First-principles data

crystal & space group & method & remark & heat of formation [eV per atom] \\
\hline
Cd$_4$YSbO$_4$ & P4/mmm & SevenNet-l3i5 (machine-learned potential) & - & -1.23 \\
Y2GaIn2As & Amm2 & PET-MAD-S 1.6 (machine-learned potential) & - & -0.72 \\
Y$_2$LiNaSe$_4$ & Cm & PBEsol & - & -1.69 \\
Zr$_2$HfO$_6$ & P-3m1 & r2SCAN & doubtful: it includes the strain energy of another functional's geometry & -3.78 \\